Relaxed structures from a DFT study of these cases:
- (cyclopentadienyl)indium adsorbed on a full inhibitor layer of butanethiol (bound by BuSH → C4H9S* + ½ H2; 5.6 per nm²) on bare TiN(100)
- the reaction [C4H9S]* + InCp → C5H5* + [C4H9S]In (InCp = (cyclopentadienyl)indium) at a full inhibitor layer of butanethiol (bound by BuSH → C4H9S* + ½ H2; 5.6 per nm²) on bare TiN(100)
- (cyclopentadienyl)indium adsorbed on a full inhibitor layer of butanethiol (bound by BuSH → C4H9S* + ½ H2; 5.6 per nm²), less one molecule per cell, on bare TiN(100)
- the reaction [C4H9S]* + InCp → C5H5* + [C4H9S]In (InCp = (cyclopentadienyl)indium) at a full inhibitor layer of butanethiol (bound by BuSH → C4H9S* + ½ H2; 5.6 per nm²), less one molecule per cell, on bare TiN(100)

They can include metastable forms and reference structures, such as a clean host or a free molecule. Learned potentials proposed many of the starting structures, and made any amorphous part.

A slab (C36H81N80S9Ti80), relaxed in r2SCAN+rVV10 with the first 80 atoms held:
286
Lattice="13.3585 0 0 0 13.3585 0 0 0 27.5" pbc="T T F"
N 0 0 6
N 6.679 0 6
Ti 4.676 0.668 6
Ti 11.355 0.668 6
N 2.672 1.336 6
N 9.351 1.336 6
Ti 0.668 2.004 6
Ti 7.347 2.004 6
N 5.343 2.672 6
N 12.023 2.672 6
Ti 3.34 3.34 6
Ti 10.019 3.34 6
N 1.336 4.008 6
N 8.015 4.008 6
Ti 6.011 4.676 6
Ti 12.691 4.676 6
N 4.008 5.343 6
N 10.687 5.343 6
Ti 2.004 6.011 6
Ti 8.683 6.011 6
N 0 6.679 6
N 6.679 6.679 6
Ti 4.676 7.347 6
Ti 11.355 7.347 6
N 2.672 8.015 6
N 9.351 8.015 6
Ti 0.668 8.683 6
Ti 7.347 8.683 6
N 5.343 9.351 6
N 12.023 9.351 6
Ti 3.34 10.019 6
Ti 10.019 10.019 6
N 1.336 10.687 6
N 8.015 10.687 6
Ti 6.011 11.355 6
Ti 12.691 11.355 6
N 4.008 12.023 6
N 10.687 12.023 6
Ti 2.004 12.691 6
Ti 8.683 12.691 6
Ti 0 0 8.112
Ti 6.679 0 8.112
N 4.676 0.668 8.112
N 11.355 0.668 8.112
Ti 2.672 1.336 8.112
Ti 9.351 1.336 8.112
N 0.668 2.004 8.112
N 7.347 2.004 8.112
Ti 5.343 2.672 8.112
Ti 12.023 2.672 8.112
N 3.34 3.34 8.112
N 10.019 3.34 8.112
Ti 1.336 4.008 8.112
Ti 8.015 4.008 8.112
N 6.011 4.676 8.112
N 12.691 4.676 8.112
Ti 4.008 5.343 8.112
Ti 10.687 5.343 8.112
N 2.004 6.011 8.112
N 8.683 6.011 8.112
Ti 0 6.679 8.112
Ti 6.679 6.679 8.112
N 4.676 7.347 8.112
N 11.355 7.347 8.112
Ti 2.672 8.015 8.112
Ti 9.351 8.015 8.112
N 0.668 8.683 8.112
N 7.347 8.683 8.112
Ti 5.343 9.351 8.112
Ti 12.023 9.351 8.112
N 3.34 10.019 8.112
N 10.019 10.019 8.112
Ti 1.336 10.687 8.112
Ti 8.015 10.687 8.112
N 6.011 11.355 8.112
N 12.691 11.355 8.112
Ti 4.008 12.023 8.112
Ti 10.687 12.023 8.112
N 2.004 12.691 8.112
N 8.683 12.691 8.112
Ti 4.689 0.645 10.21
Ti 11.384 0.664 10.232
N 2.677 1.338 10.233
Ti 0.642 1.973 10.204
Ti 7.358 2.019 10.236
Ti 10.022 3.316 10.24
Ti 3.361 3.362 10.24
N 1.34 4.002 10.24
Ti 6.005 4.663 10.239
Ti 12.693 4.673 10.236
N 10.685 5.34 10.242
Ti 1.992 6.027 10.213
Ti 8.676 6.02 10.214
Ti 4.686 7.338 10.235
Ti 11.345 7.36 10.218
Ti 0.671 8.696 10.235
Ti 7.33 8.676 10.229
Ti 3.322 10.011 10.236
Ti 10.032 10.027 10.223
Ti 6.022 11.353 10.219
Ti 12.687 11.375 10.247
Ti 1.985 12.679 10.222
Ti 8.673 12.694 10.24
N 6.681 0.007 10.26
N 9.362 1.327 10.284
N 5.346 2.662 10.274
N 12.023 2.673 10.254
N 8.019 4.013 10.275
N 4.002 5.349 10.271
N 6.677 6.667 10.272
N 13.348 6.686 10.26
N 2.674 8.01 10.273
N 9.342 8.027 10.259
N 5.332 9.353 10.265
N 12.028 9.354 10.273
N 1.324 10.693 10.261
N 8.02 10.677 10.266
N 4.005 12.008 10.265
N 10.681 12.03 10.267
N 0.004 13.353 10.27
N 11.411 0.666 12.237
Ti 2.689 1.333 12.205
Ti 1.337 4.016 12.234
Ti 10.692 5.341 12.235
N 8.734 6.049 12.249
N 4.613 0.62 12.258
N 0.73 1.997 12.252
N 7.42 2.036 12.275
N 5.948 4.64 12.298
N 1.932 5.991 12.264
N 11.283 7.332 12.266
N 4.727 7.374 12.283
N 7.279 8.649 12.285
N 0.715 8.717 12.274
N 3.267 9.988 12.288
N 10.078 10.048 12.26
N 6.063 11.38 12.259
N 12.632 11.36 12.315
N 2.036 12.727 12.272
N 8.6 12.652 12.273
Ti 6.666 0.015 12.363
Ti 9.365 1.318 12.392
Ti 5.348 2.651 12.373
Ti 12.039 2.675 12.37
N 3.34 3.336 12.423
N 10.028 3.336 12.405
Ti 8.03 4.03 12.392
N 12.694 4.679 12.407
Ti 3.999 5.356 12.386
Ti 6.7 6.646 12.374
Ti 13.342 6.691 12.364
Ti 2.678 7.987 12.365
Ti 9.33 8.049 12.366
Ti 12.032 9.3 12.369
Ti 5.332 9.362 12.372
Ti 1.311 10.737 12.37
Ti 8.024 10.665 12.363
Ti 4.034 11.977 12.362
Ti 10.689 12.036 12.377
Ti 0.012 0.057 12.692
S 6.228 1.367 14.488
H 1.389 2.916 14.453
S 7.63 5.37 14.548
S 12.933 7.96 14.515
S 8.93 9.407 14.519
S 4.932 10.735 14.515
S 10.167 13.355 14.502
S 3.564 6.647 14.558
S 0.97 12 14.58
S 12.581 1.841 14.66
H 1.4 5.694 14.834
H 5.441 4.523 14.977
H 10.753 7.045 15.034
H 6.72 8.646 15.12
H 12.13 11.162 15.124
H 4.031 0.59 15.18
H 2.762 9.892 15.162
H 7.957 12.617 15.167
C 0.638 2.814 15.255
H 0.27 3.816 15.489
C 2.256 5.809 15.509
C 6.36 4.564 15.571
C 11.696 7.155 15.585
C 7.675 8.731 15.65
C 5.004 0.726 15.671
H 6.695 3.538 15.722
C 3.718 10.037 15.676
C 13.058 11.308 15.689
C 8.922 12.746 15.67
H 2.624 4.807 15.758
H 12.069 6.153 15.819
H 7.987 7.718 15.911
H 4.081 9.046 15.963
H 0.057 10.317 15.979
H 9.255 11.759 15.996
H 5.342 13.089 15.967
H 1.586 1.141 16.179
H 8.408 1.306 16.495
C 1.306 2.162 16.461
H 1.619 7.586 16.54
H 11.149 8.98 16.538
H 4.409 2.584 16.585
H 7.127 10.575 16.607
H 3.102 11.881 16.585
H 12.387 13.137 16.57
H 2.238 2.702 16.672
C 8.812 0.35 16.847
H 5.852 6.279 16.784
C 1.817 6.536 16.774
C 11.481 7.984 16.845
C 4.895 1.647 16.88
C 6.094 5.219 16.914
C 7.528 9.597 16.891
C 3.554 10.933 16.894
C 12.82 12.189 16.902
H 0.854 6.108 17.083
H 9.817 0.558 17.231
H 5.903 1.924 17.211
H 5.187 4.751 17.319
H 9.505 7.277 17.308
H 8.518 9.773 17.33
H 4.543 11.17 17.303
H 12.446 8.111 17.352
H 0.423 12.426 17.373
H 12.845 1.68 17.501
H 5.638 8.769 17.502
H 10.934 11.317 17.465
H 10.945 5.268 17.626
H 1.723 10.026 17.571
H 6.944 12.932 17.584
H 3.178 0.645 17.712
C 0.454 2.135 17.727
H 13.078 4.18 17.656
H 8.066 5.677 17.652
H 3.691 7.012 17.731
C 10.469 7.384 17.817
H 7.594 4.008 17.861
C 7.22 5.038 17.924
C 2.787 6.43 17.944
C 6.629 8.947 17.936
C 11.904 11.534 17.93
C 4.151 1.013 18.049
H 3.121 5.39 18.046
C 2.709 10.279 17.979
C 7.945 13.154 17.972
H 7.035 7.96 18.182
H 12.322 10.564 18.227
C 0.242 3.51 18.341
H 3.175 9.329 18.261
H 8.357 12.194 18.304
H 4.704 0.129 18.388
C 10.892 6.04 18.396
H 0.938 1.48 18.46
H 1.197 3.976 18.599
H 10.306 8.1 18.631
H 11.298 0.023 18.894
H 7.436 1.712 18.859
H 3.409 2.869 18.891
H 11.879 6.112 18.865
H 6.096 10.77 18.989
H 2.073 12.106 18.966
C 7.844 0.743 19.16
C 3.969 1.983 19.208
H 10.188 5.691 19.153
H 1.747 7.894 19.166
C 6.499 9.777 19.205
C 2.551 11.155 19.215
C 11.708 12.405 19.164
H 12.998 3.452 19.251
C 2.153 6.883 19.252
C 6.771 5.325 19.351
H 6.354 6.331 19.443
H 1.326 6.223 19.527
H 8.829 0.928 19.597
H 4.936 2.324 19.587
H 5.989 4.624 19.655
H 7.473 9.916 19.682
H 3.524 11.383 19.658
H 12.66 12.579 19.671
H 7.199 0.339 19.943
H 5.836 9.299 19.931
H 11.026 11.943 19.881
H 3.426 1.525 20.037
H 1.942 10.666 19.978
H 7.594 5.237 20.063
H 2.872 6.879 20.074

A slab (C37H77N80S8Ti80), relaxed in r2SCAN+rVV10 with the first 80 atoms held:
282
Lattice="13.3585 0 0 0 13.3585 0 0 0 30" pbc="T T F"
N 0 0 6
N 6.679 0 6
Ti 4.676 0.668 6
Ti 11.355 0.668 6
N 2.672 1.336 6
N 9.351 1.336 6
Ti 0.668 2.004 6
Ti 7.347 2.004 6
N 5.343 2.672 6
N 12.023 2.672 6
Ti 3.34 3.34 6
Ti 10.019 3.34 6
N 1.336 4.008 6
N 8.015 4.008 6
Ti 6.011 4.676 6
Ti 12.691 4.676 6
N 4.008 5.343 6
N 10.687 5.343 6
Ti 2.004 6.011 6
Ti 8.683 6.011 6
N 0 6.679 6
N 6.679 6.679 6
Ti 4.676 7.347 6
Ti 11.355 7.347 6
N 2.672 8.015 6
N 9.351 8.015 6
Ti 0.668 8.683 6
Ti 7.347 8.683 6
N 5.343 9.351 6
N 12.023 9.351 6
Ti 3.34 10.019 6
Ti 10.019 10.019 6
N 1.336 10.687 6
N 8.015 10.687 6
Ti 6.011 11.355 6
Ti 12.691 11.355 6
N 4.008 12.023 6
N 10.687 12.023 6
Ti 2.004 12.691 6
Ti 8.683 12.691 6
Ti 0 0 8.112
Ti 6.679 0 8.112
N 4.676 0.668 8.112
N 11.355 0.668 8.112
Ti 2.672 1.336 8.112
Ti 9.351 1.336 8.112
N 0.668 2.004 8.112
N 7.347 2.004 8.112
Ti 5.343 2.672 8.112
Ti 12.023 2.672 8.112
N 3.34 3.34 8.112
N 10.019 3.34 8.112
Ti 1.336 4.008 8.112
Ti 8.015 4.008 8.112
N 6.011 4.676 8.112
N 12.691 4.676 8.112
Ti 4.008 5.343 8.112
Ti 10.687 5.343 8.112
N 2.004 6.011 8.112
N 8.683 6.011 8.112
Ti 0 6.679 8.112
Ti 6.679 6.679 8.112
N 4.676 7.347 8.112
N 11.355 7.347 8.112
Ti 2.672 8.015 8.112
Ti 9.351 8.015 8.112
N 0.668 8.683 8.112
N 7.347 8.683 8.112
Ti 5.343 9.351 8.112
Ti 12.023 9.351 8.112
N 3.34 10.019 8.112
N 10.019 10.019 8.112
Ti 1.336 10.687 8.112
Ti 8.015 10.687 8.112
N 6.011 11.355 8.112
N 12.691 11.355 8.112
Ti 4.008 12.023 8.112
Ti 10.687 12.023 8.112
N 2.004 12.691 8.112
N 8.683 12.691 8.112
Ti 4.686 0.651 10.213
Ti 11.368 0.677 10.232
N 2.67 1.339 10.235
Ti 0.639 1.993 10.229
Ti 7.36 2.019 10.246
Ti 3.366 3.35 10.233
N 1.336 4.005 10.231
Ti 6.003 4.665 10.233
Ti 12.672 4.684 10.213
Ti 1.994 6.024 10.21
Ti 8.693 6.012 10.237
Ti 4.687 7.338 10.234
Ti 11.334 7.349 10.233
Ti 0.67 8.701 10.215
Ti 7.334 8.674 10.232
Ti 3.329 10.003 10.228
Ti 10.031 10.028 10.224
Ti 6.026 11.355 10.225
Ti 12.677 11.36 10.234
Ti 2.011 12.673 10.202
Ti 8.671 12.691 10.24
N 6.682 0.01 10.266
N 9.359 1.332 10.287
N 5.349 2.661 10.268
N 12.02 2.679 10.269
Ti 10.026 3.334 10.253
N 8.018 4.014 10.285
N 4.001 5.346 10.26
N 10.684 5.341 10.268
N 6.681 6.667 10.27
N 13.347 6.695 10.255
N 2.675 8.007 10.265
N 9.342 8.025 10.271
N 12.024 9.349 10.266
N 5.335 9.352 10.265
N 1.329 10.692 10.265
N 8.019 10.678 10.269
N 4.015 12.004 10.258
N 10.681 12.035 10.267
N 0.006 13.352 10.269
N 4.61 0.62 12.242
Ti 2.676 1.341 12.217
Ti 1.336 4.011 12.209
N 12.734 4.704 12.245
N 1.927 5.991 12.24
N 0.719 8.71 12.248
N 2.07 12.709 12.214
N 11.43 0.702 12.275
N 7.414 2.034 12.301
N 5.93 4.63 12.273
N 8.737 6.046 12.275
Ti 13.341 6.736 12.32
N 11.301 7.334 12.307
N 4.72 7.372 12.299
N 7.273 8.647 12.284
N 3.266 9.98 12.277
N 10.075 10.052 12.263
N 12.633 11.333 12.306
N 6.064 11.382 12.269
N 8.606 12.66 12.281
Ti 6.658 0.032 12.372
Ti 9.377 1.318 12.395
N 0.684 2.004 12.389
Ti 5.344 2.657 12.376
Ti 12.03 2.691 12.401
N 3.333 3.334 12.424
N 10.009 3.334 12.383
Ti 8.022 4.031 12.402
Ti 3.99 5.34 12.373
Ti 10.707 5.33 12.379
Ti 6.674 6.661 12.376
Ti 2.684 7.972 12.354
Ti 9.341 8.042 12.376
Ti 12.039 9.345 12.393
Ti 5.329 9.365 12.375
Ti 1.325 10.715 12.371
Ti 8.019 10.672 12.37
Ti 4.024 11.979 12.353
Ti 10.684 12.031 12.376
Ti 0.027 13.35 12.375
S 6.069 1.41 14.519
S 7.488 5.449 14.501
H 12.089 5.732 14.463
S 3.471 6.547 14.536
S 8.887 9.452 14.515
S 4.873 10.709 14.514
S 1.017 12.224 14.493
S 10.227 13.326 14.497
H 13.19 3.315 14.591
S 12.956 8.328 14.571
C 12.125 3.499 14.724
C 11.531 4.834 14.699
H 1.295 5.528 14.735
H 3.77 0.691 14.757
H 2.7 9.772 15.022
H 6.701 8.623 15.128
H 8.017 12.536 15.082
H 5.34 4.567 15.159
H 10.78 7.635 15.324
H 12.228 11.498 15.301
C 4.62 0.814 15.444
C 2.166 5.615 15.4
C 11.362 2.749 15.644
H 2.548 4.603 15.582
C 10.445 4.82 15.583
C 3.626 9.929 15.587
C 8.942 12.739 15.634
C 6.293 4.737 15.669
C 7.639 8.797 15.667
H 9.805 5.659 15.804
C 11.732 7.828 15.826
H 4.011 8.94 15.849
C 13.201 11.684 15.766
H 4.85 13.172 15.816
H 11.55 1.725 15.917
H 6.688 3.761 15.964
H 8 7.822 16.002
H 9.284 11.789 16.049
C 10.311 3.535 16.124
H 4.106 2.762 16.205
H 12.081 6.885 16.246
H 0.209 10.731 16.154
H 8.367 1.346 16.253
H 12.81 0.327 16.417
H 5.717 6.608 16.545
H 1.322 7.25 16.494
H 6.972 10.667 16.488
C 4.26 1.747 16.588
H 11.141 9.767 16.56
H 2.799 11.65 16.559
C 8.709 0.419 16.721
H 2.143 1.38 16.692
C 1.748 6.264 16.709
H 9.532 3.212 16.8
C 7.421 9.735 16.845
C 3.355 10.75 16.838
H 13.207 5.248 16.881
C 6.107 5.641 16.877
C 13.092 12.728 16.864
C 11.53 8.824 16.955
H 9.66 0.648 17.216
C 3.019 1.284 17.343
H 5.111 1.807 17.276
H 7.083 5.832 17.341
H 2.636 6.437 17.327
H 8.39 9.999 17.282
H 4.306 11.087 17.267
H 0.72 12.885 17.314
H 6.741 13.111 17.272
H 4.201 4.823 17.428
H 12.494 9.048 17.427
C 0.745 5.418 17.487
H 9.603 8.061 17.519
H 5.563 8.868 17.493
H 1.651 9.583 17.46
H 11.112 12.176 17.481
H 3.114 0.216 17.565
H 1.166 4.422 17.667
C 7.694 13.335 17.765
C 5.161 5.039 17.91
C 6.539 9.116 17.923
C 2.585 9.961 17.893
C 12.089 12.351 17.946
C 10.567 8.262 17.999
H 5.551 4.073 18.248
H 6.977 8.164 18.244
H 3.165 9.073 18.17
H 8.025 12.4 18.23
H 10.937 7.291 18.347
H 7.175 1.987 18.382
H 12.383 11.398 18.4
H 2.758 3.124 18.47
H 11.689 1.027 18.585
C 2.803 2.046 18.643
H 13.334 7.075 18.652
C 7.49 1.042 18.834
C 0.375 6.07 18.813
H 4.512 6.911 18.794
H 5.916 10.981 18.847
H 10.02 10.178 18.867
H 1.641 11.641 18.894
C 11.97 0.064 19.021
H 1.873 1.747 19.131
C 4.939 5.954 19.107
C 6.355 10.022 19.133
C 2.288 10.794 19.134
C 10.368 9.192 19.188
H 3.623 1.86 19.341
H 8.42 1.234 19.375
H 12.979 5.493 19.352
H 12.923 0.204 19.538
H 1.252 6.167 19.459
H 6.732 0.749 19.563
H 5.88 6.169 19.619
H 7.315 10.233 19.612
H 3.21 11.197 19.562
H 11.305 9.34 19.731
H 4.258 5.504 19.832
H 11.22 13.16 19.77
H 9.634 8.791 19.891
H 5.702 9.563 19.879
H 1.791 10.203 19.906

A molecule (C4H9InS), relaxed in r2SCAN+rVV10:
15
C4H9InS
C 0.134 0.591 1.562
C 0.143 -0.765 0.869
C 0.748 -0.732 -0.531
C 0.021 0.162 -1.528
S -1.704 -0.388 -1.858
H -0.511 1.31 1.048
H -0.235 0.511 2.586
H 1.135 1.027 1.598
H -0.875 -1.156 0.805
H 0.712 -1.475 1.476
H 1.787 -0.385 -0.467
H 0.776 -1.748 -0.936
H 0.54 0.154 -2.487
H 0.04 1.205 -1.183
In -2.71 1.689 -0.955
